Computed values

Q: What does r2SCAN+rVV10 give for δ-hafnium nitride?
A: The work of adhesion to sapphire(0001) by r2SCAN+rVV10 is 1.60 J/m².

Q: What does r2SCAN+rVV10 give for Ti6N [P-31m]?
A: The work of adhesion to sapphire(0001) by r2SCAN+rVV10 is 3.45 J/m².

Q: What does r2SCAN+rVV10 give for YNi4P3 [P4/mmm]?
A: The work of adhesion to sapphire(0001) by r2SCAN+rVV10 is 1.90 J/m².

Q: What does r2SCAN+rVV10 give for η-Hf3N2 (partner: sapphire(0001), face: (0 0 1))?
A: The work of adhesion to sapphire(0001) by r2SCAN+rVV10 is 1.58 J/m².

Task: estimate the r2SCAN+rVV10 result for CaNi4P3 [P4/mmm].
Answer: work of adhesion to sapphire(0001) by r2SCAN+rVV10 1.70 J/m²

Q: What does r2SCAN+rVV10 give for BaMg5Tl2 [Immm]?
A: The work of adhesion to sapphire(0001) by r2SCAN+rVV10 is 1.85 J/m² and the wetting ratio with sapphire(0001) by r2SCAN+rVV10 is 1.11.

Q: What does r2SCAN+rVV10 give for WC-type vanadium nitride [P-6m2]?
A: The work of adhesion to sapphire(0001) by r2SCAN+rVV10 is 1.84 J/m².

Task: estimate the r2SCAN+rVV10 result for SrMg5Si2 [Immm] (partner: sapphire(0001), face: (0 0 1)).
Answer: work of adhesion to sapphire(0001) by r2SCAN+rVV10 1.74 J/m² and wetting ratio with sapphire(0001) by r2SCAN+rVV10 0.99

Q: What does r2SCAN+rVV10 give for Sr2LaAu6 [P6/mmm]?
A: The work of adhesion to sapphire(0001) by r2SCAN+rVV10 is 2.20 J/m² and the wetting ratio with sapphire(0001) by r2SCAN+rVV10 is 1.02.